Calculated properties

an SnS-type monolayer of GeSe, at -2% strain along the armchair axis with the other axis held, in a form with the polar displacement turned along the zigzag axis, on the polar form's lattice
functional: DFT (PBEsol)
remark: not checked against measurements
ΔE vs. the polar structure: 5.97 meV per 4-atom cell

2D GeS (monolayer, SnS prototype), at -2% biaxial strain, in a form with the cell's two metals shifted opposite ways, on the polar form's lattice
functional: DFT (r2SCAN)
remark: not checked against measurements; the gap closes away from the polar form, so it's sensitive to the k-mesh
ΔE vs. the polar structure: 258.85 meV per 4-atom cell

monolayer SnS in the SnS-type structure, at +4% strain along the zigzag axis with the other axis held, in a form with no polar shift, on the polar form's lattice
functional: HSE06 on r2SCAN+rVV10 geometries
remark: not checked against measurements
ΔE vs. the polar structure: 120.51 meV per 4-atom cell

an SnS-type monolayer of SnSe, at -2% biaxial strain, in a form with no polar shift, on the polar form's lattice
functional: r2SCAN+rVV10
remark: not checked against measurements
ΔE vs. the polar structure: 39.10 meV per 4-atom cell